harmonic transition-state theory on RPBE//rev-vdW-DF2 gives the reaction TaF2* + H* → TaF* + HF* on Al-terminated Al3Ta(110) (remark: the saddle is only one stage's, and another may be higher; DFT didn't follow the whole path) a log10 of the site-normalized forward rate constant in s⁻¹ at unit coverages, 200 °C of -6.8, a log10 of the site-normalized forward rate constant in s⁻¹ at unit coverages, 300 °C of -3.3, a log10 of the site-normalized forward rate constant in s⁻¹ at unit coverages, 400 °C of -0.8 and a log₁₀(k_−1/s⁻¹), reverse step, per site with θ = 1 for each reacting adsorbate, T = 300 °C of 7.4.
optB88-vdW on rev-vdW-DF2 geometries predicts that an ordered monolayer of the carboxylic acid C9H18O2 (R-COOH → RCOO* + H*, R = octyl, H* on a surface anion) on bare m-WO3(001) surface (3.69 molecules per nm², 2 per cell) (remark: this kind of calculation missed its lab check; such changes were mostly too negative; protons moved, so the layer isn't quite the equation's product) has a coating-induced vacuum level shift without band bending of -1.90 eV.
transition-state theory on ωB97M-V//r2SCAN+rVV10 gives the reaction O-H* + SiH3Cl → O-SiH3* + HCl on a-Si2N2O surface with 1.7 NH2 nm⁻², 3.4 OH nm⁻² and 3.4 NH nm⁻² (1.18 nm² cell, gas at 10 Pa) (remark: r2SCAN+rVV10 missed its lab check on sticking probabilities; its edge-sharing tetrahedra may be unusually reactive; one patch of a glass that a learned potential made; the slab has a lower form; with estimated vibrations) a log10(net TOF / s⁻¹) at 150 °C, without competing reactions of -3.1, a log10(net TOF / s⁻¹) at 250 °C, without competing reactions of -2.5, a log10(net TOF / s⁻¹) at 350 °C, without competing reactions of -2.0 and a log10(net TOF / s⁻¹) at 450 °C, without competing reactions of -1.7.
HSE06 ΔSCF on r2SCAN geometries predicts that an O atom (neighbours In at 2.05 Å (which has 5 O), In at 2.09 Å (6 O), In at 2.16 Å (6 O); 2.6 Å from the defect) at interstitial H (charge -1; as H on metal; nearest metals In at 1.7 Å, Ga at 2.4 Å, In at 2.6 Å, In at 3.1 Å and In at 3.2 Å) in amorphous InGaZnO4 (a-InGaZnO4) (remark: not checked against measurements; a learned potential made the glass; usually not the lowest form at this charge; without the cell's charged background, about 0.2 eV higher per unit of positive charge) has an O 1s core-level binding energy shift relative to the O average in the defect-free film of -0.56 eV.
rev-vdW-DF2//r2SCAN+rVV10 gives a rearranged F-bearing amorphous SiO2 surface in which 1.4 O atoms per nm² have each been replaced by 2 F (1.45 nm² cell) (remark: one patch of a glass that a learned potential made) a vacuum potential energy step change from the unmodified surface, relative to the deep-slab potential of 0.02 eV.
rev-vdW-DF2//r2SCAN+rVV10 gives the reaction Hf(OtBu)4 → C16H35HfO4* + H* (by C-H scission; Hf(OtBu)4 = tetrakis(tert-butoxo)hafnium) at a full inhibitor layer of butanethiol (bound by BuSH → C4H9S* + ½ H2; 6.1 per nm²) on clean Cu(111) (1.48 nm² cell) (remark: not checked against measurements; a surface atom is drawn up, over an unknown barrier; from a constrained structure, not a true saddle) a transition-state energy relative to the separated reactants of 3.79 eV, an activation barrier relative to the adsorbed state of 4.30 eV and a shift of the transition-state energy by the inhibitor, inhibited less uninhibited surface, each at its best site of 3.32 eV.
r2SCAN+rVV10 gives silicon (100) surface, initially bare with p(2×2) buckled dimers, after adsorption of 3.4 × 10¹⁴ HBr molecules/cm² (1.18 nm² cell) (remark: from a provisional projection) a bond-averaged Br-Si ICOHP for added Br atoms with Si coordination number 1 of -6.23 eV and a mean bromine–silicon bond order (ICOBI) for added bromine bound to 1 Si of 0.91.
r2SCAN+rVV10 predicts that the point defect Zr_Al in AlSb has a Q_Bader(Zr), q = +1 of 1.58 e, a Q_Bader(Zr), q = 0 of 1.41 e and a Q_Bader(Zr), q = -1 of 1.20 e.
r2SCAN+rVV10 predicts that a Si dangling bond (backed by two Si and one Ge, a model of the Pb1 centre) near the interface of SiO2 on fully strained Si0.75Ge0.25(001) (a∥ = a_Si) (1.0 Å into the Si0.75Ge0.25 from interface 1, total charge 0, reaction: Si• + HF → Si-F + H) (remark: one path at one site in one model; an end point may not be fully relaxed; the path dips below its start; not checked against measurements) has a reaction energy ΔEr (EFS − EIS) of 0.64 eV.
r2SCAN gives a Ga atom (bonded to 5 O; 3.86 Å from the defect) at interstitial H (charge +1; as a hydroxyl; nearest metals Zn at 2.5 Å, In at 2.6 Å, Ga at 2.6 Å, In at 2.7 Å and In at 3.0 Å) in non-crystalline In–Ga–Zn oxide with [In]:[Ga]:[Zn] = 4:1:1 (remark: not checked against measurements; a learned potential made the glass; without the cell's charged background, about 0.2 eV higher per unit of positive charge; with the core hole its sign may differ) a Ga 1s BE shift (initial state only) vs. mean Ga BE of the defect-free film of -0.17 eV and an initial-state contribution to the Ga 1s binding energy shift, referenced to the same atom with no defect present of -0.15 eV.
rev-vdW-DF2 gives Rh(C2H5)(PF3)2* + H* -> Rh(PF3)2* + C2H6* on Rh (111) (remark: this method missed its lab check) a transition-state energy relative to the separately adsorbed reactants of 0.71 eV.
CCSD(T)//ωB97X-D3(BJ) predicts that gaseous AlBr3(CO) (name: tribromo(carbonyl)aluminium) (remark: not checked against measurements) has an ionisation energy (vertical) of 10.59 eV, an adiabatic ionisation potential (AIP) of 10.08 eV, a vertical electron affinity of 0.36 eV, an electron affinity (adiabatic) of 1.63 eV and a vertical detachment energy of the anion of 2.66 eV.